Ba2Cu2O3 [C2/m] by r2SCAN meta-GGA → shear modulus 18 GPa, modulus of elasticity 48 GPa
Na7EuBe8GeO4(AsO4)7 [C2, monoclinic] by r2SCAN meta-GGA → shear modulus 40 GPa, modulus of elasticity 99 GPa
WMoCo2B2 [Pmn21, orthorhombic] by r2SCAN meta-GGA → shear modulus 205 GPa, modulus of elasticity 513 GPa
BaSnSb2 [I4/mcm, tetragonal] by r²SCAN+rVV10 → shear modulus 21 GPa, modulus of elasticity 53 GPa
LuMgAlO4 [Pnma, orthorhombic] by r2SCAN meta-GGA → shear modulus 113 GPa, modulus of elasticity 283 GPa
Cu(NO3)2 [I41/a, tetragonal] by r²SCAN+U+rVV10 → shear modulus 6 GPa, modulus of elasticity 17 GPa
CaSi2B2O8 [P-1, triclinic] by r2SCAN meta-GGA → shear modulus 126 GPa, modulus of elasticity 303 GPa; vs measured: CaSi2B2O8 (danburite, Pnma): shear modulus = 64.2 GPa (single crystal, 298 K, isotropic aggregate value)
CoNiZn [P-3m1, trigonal] by r2SCAN meta-GGA → shear modulus 73 GPa, modulus of elasticity 190 GPa
Y2Mo3N6 [P63/mcm, hexagonal] by r2SCAN meta-GGA → shear modulus 151 GPa, modulus of elasticity 376 GPa
PbHf7O15 [P21, monoclinic] by r2SCAN meta-GGA → shear modulus 82 GPa, modulus of elasticity 211 GPa
Bi2Cr3O12 [C2/c] by r²SCAN+rVV10 → shear modulus 28 GPa, modulus of elasticity 74 GPa
GdAg7HgSn3Te4Se8 [P1, triclinic] by r²SCAN+rVV10 → shear modulus 11 GPa, modulus of elasticity 29 GPa
LiCrTe2 [P-3m1] by r2SCAN meta-GGA → shear modulus 27 GPa, modulus of elasticity 66 GPa
Ti30WMo6N39 [P-31m, trigonal] by DFT (PBEsol) → shear modulus 187 GPa, modulus of elasticity 462 GPa
Rb2CaZn2Si2H10 [P-1, triclinic] by r2SCAN meta-GGA → shear modulus 8 GPa, modulus of elasticity 21 GPa
RbNaAgSbSe4 [I-4, tetragonal] by r²SCAN+rVV10 → shear modulus 10 GPa, modulus of elasticity 27 GPa
KCa3CeV3O13 [P-1] by r²SCAN+U → shear modulus 37 GPa, modulus of elasticity 97 GPa
Fe4C13O12S4 [P-1, triclinic] by r²SCAN+rVV10 → shear modulus 6 GPa, modulus of elasticity 14 GPa
β-In2Se3 by r2SCAN meta-GGA → shear modulus 16 GPa, modulus of elasticity 39 GPa
Li2ZrN2 [P-3m1] by r²SCAN+D4 → shear modulus 125 GPa, modulus of elasticity 291 GPa
Tl6Cd2Br3Cl7 [Pm, monoclinic] by r²SCAN+rVV10 → shear modulus 10 GPa, modulus of elasticity 26 GPa
Cu2NiAlS4 [I-4, tetragonal] by r2SCAN meta-GGA → shear modulus 34 GPa, modulus of elasticity 91 GPa
BaZrP2 [P63/mmc, hexagonal] by r2SCAN meta-GGA → shear modulus 45 GPa, modulus of elasticity 113 GPa
Sr5TeSe4 [R-3m, rhombohedral] by r²SCAN+rVV10 → shear modulus 29 GPa, modulus of elasticity 72 GPa
ThHf2O6 [P-31m, trigonal] by r2SCAN meta-GGA → shear modulus 74 GPa, modulus of elasticity 194 GPa
Ag5AlTe4 [P1] by r²SCAN+rVV10 → shear modulus 10 GPa, modulus of elasticity 29 GPa
ReIrPt [Pnma, orthorhombic] by r²SCAN+rVV10 → shear modulus 144 GPa, modulus of elasticity 379 GPa
Hf2TiW3 [P63/mmc, hexagonal] by r2SCAN meta-GGA → shear modulus 59 GPa, modulus of elasticity 162 GPa
LiCd2InSe2S2 [Pmc21, orthorhombic] by r²SCAN+rVV10 → shear modulus 15 GPa, modulus of elasticity 40 GPa
Rh2WO6 [I4/m, tetragonal] by r2SCAN meta-GGA → shear modulus 35 GPa, modulus of elasticity 96 GPa
CuVO4 [C2/c, monoclinic] by r²SCAN+U → shear modulus 35 GPa, modulus of elasticity 82 GPa
Ba2La3Al2O9 [I4/mmm, tetragonal] by r2SCAN meta-GGA → shear modulus 70 GPa, modulus of elasticity 176 GPa